DFT results

| Formula | Symmetry | Method | Cell volume per atom [Å³/atom] |
|---|---|---|---|
| aluminum gallium antimonide (AlGa2Sb3) | Imm2 | MACE-MPA-0+D3(BJ) (machine-learned potential) | 29 |